Calculated properties

| Compound | Case | Theory | Remark | Bader effective charge of carbon in the ground state [e] | Q_Bader of C (final state, incl. core-hole charge) [e] | Bader electrons gained by the adsorbate upon core-hole creation (overestimates the charge transfer) | max–min spread in initial-state C 1s chemical shifts among like atoms [eV] |
|---|---|---|---|---|---|---|---|
| α-cristobalite SiO2(101) with 4.9 single silanols per nm² | C atom (in C9H17HfN2O3; bonded to 3 H and N; one of 4 alike) of the adsorbed product of the step O-Hf(C5H5)(NMe2)2* + O3 → O-Hf(NMe2)2(C5H5O3)* (earlier: HfCp(NMe2)3 binds at O-H and loses NMe2 as HNMe2), coverage 0.61 per nm² | r²SCAN on r²SCAN+rVV10 geometries | the product may have lower forms | 0.44 | -0.75 | 0.08 | 0.34 |